Simulation summary

According to r2SCAN, ordered Hg0.5Zn0.5Te in #122 has a bulk modulus of 45 GPa.
At the PBEsol level, a P-on-Cu substitution (4-fold site) in Cu4O3 in #141 (1 in 16) (remark: doubtful) shows a substitutional energy of -1.27 eV.
At the PBEsol level, Ru5Nb2Ti3(110) in #10 (11.2 Å film) shows a mean density of states in a window of roughly ±0.2 eV centred on E_F of 0.686 states/eV per atom.
At the r²SCAN-L level, the (110) surface of Ta3MnRu2 in P4/mmm (8.6 Å film) shows a work function of 4.53 eV.
At the HSE06 level, CaCs2F4(001) in #139 (22.1 Å film) shows an average nearest-neighbor distance of 2.482 Å, a film thickness measured between the outermost atomic centers of 19.45 Å and a shortest interatomic distance of 2.235 Å.
At the PET-OMAD-S (machine-learned potential) level, Al2Mo2V3Nb in #5 shows an E_f of -0.19 eV atom⁻¹.
According to HSE06, BiCaKI6(11-20) in #149 (11.8 Å film) has an average nearest-neighbor distance of 3.068 Å, a film thickness measured between the outermost atomic centers of 11.38 Å and a shortest interatomic distance of 2.920 Å.
At the PET-OMat-S (machine-learned potential) level, CdMgZn2S3Se in #6 shows an E_f of -0.88 eV atom⁻¹.
At the SCAN+rVV10 level, Mo4Ta3(0001) in #166 (6.5 Å film) (remark: doubtful: it includes the strain energy of another functional's geometry) shows a specific surface energy of 3.92 J/m2.
At the PBEsol level, BaRh2B2 in I4/mmm shows a mean density of states in a window of roughly ±0.2 eV centred on E_F of 0.255 states/eV per atom.
According to r²SCAN+rVV10, Pt3Se4 in R-3m has a cell parameter a of 3.742 Å and a unit-cell edge length c of 34.62 Å.
At the r2SCAN level, an Au-on-Pt substitution (site 1 of 3) in AlPt5 in #65 (1 in 30) shows a substitutional energy of 0.64 eV.
According to PET-OMat-S (machine-learned potential), a neutral Nb-on-Au antisite defect in Au2Nb in #139 (27-atom cell, Nb-rich) has a formation enthalpy of 0.09 eV.
At the r2SCAN level, Zn3AsPO8 in #1 shows a m_e* of 0.39 m₀.
According to HSE06, Bi substituting for Si in NiSi in Pmmn (1 in 16) has a mean density of states in a window of roughly ±0.4 eV centred on E_F of 0.266 states/eV per atom.
At the sX-LDA level, a sheet of HfNAt in Pmmn (2 layers) shows an ionisation energy of 5.88 eV.